Computed values

Formula & Case & Method & Remark & Initial-state part of the Zr 3d shift (relative to the same atom without the defect) [eV] & Final-state (screening) part of the Zr 3d shift (relative to the same atom without the defect) [eV] \\
\hline
amorphous ZrO2 on amorphous Al2O3 & Zr atom (bonded to 5 O at 2.05 to 2.42 Å; 2.4 Å from the defect's centre; 2.0 Å into the amorphous ZrO2 from the interface) at an O vacancy (charge +1; spin moment 1 μB; 3.1 Å into the amorphous ZrO2 from the interface) in a stack & PBEsol ΔSCF on HSE06 geometries & atoms' shifts narrowly missed their lab check; one small model of the interface; includes a wider rearrangement of the stack & -0.11 & -0.47 \\